Simulation summary

According to PBEsol, La3Y (space group Pm-3m) (remark: doubtful) has a cell volume per atom of 33.5 Å³ per atom.